Simulation summary

compound  space group  method  remark  result
CrFeGe2  No. 4  r2SCAN  -  elastic constant (C11) 266 GPa; elastic constant (C12) 86.1 GPa; elastic constant (C13) 96.5 GPa; elastic constant (C22) 271 GPa; elastic constant (C23) 86.8 GPa; elastic constant (C33) 261 GPa
Bi3Se4  No. 166  r²SCAN+rVV10  elastically unstable  elastic constant (C11) 55.9 GPa; elastic constant (C12) 59.4 GPa; elastic constant (C13) 26.8 GPa; elastic constant (C33) 34.8 GPa; elastic constant (C44) 20.5 GPa; elastic constant (C14) 9.1 GPa
Bi2RuO5  No. 14  r2SCAN  -  elastic constant (C46) 0.1 GPa
double perovskite Sr2ScSbO6  No. 14  r2SCAN  -  elastic constant (C44) 93.3 GPa; elastic constant (C55) 93.1 GPa; elastic constant (C66) 78.5 GPa; elastic constant (C15) -2.5 GPa; elastic constant (C25) 0.7 GPa; elastic constant (C35) 0.9 GPa
C26H20N4O18Tb2  No. 2  r²SCAN+rVV10  -  elastic constant (C45) 0.4 GPa; elastic constant (C46) -7.0 GPa; elastic constant (C56) 0.7 GPa
Ca3NiPd2Pt6  No. 166  r2SCAN  -  elastic constant (C11) 255 GPa; elastic constant (C12) 109 GPa; elastic constant (C13) 82.6 GPa; elastic constant (C33) 243 GPa; elastic constant (C44) 48.4 GPa; elastic constant (C14) 6.5 GPa
Ca2In  No. 62  r2SCAN  -  elastic constant (C44) 22.4 GPa; elastic constant (C55) 10.5 GPa; elastic constant (C66) 21.6 GPa
La6P3TeSe2  No. 12  r²SCAN+rVV10  -  elastic constant (C46) -10.8 GPa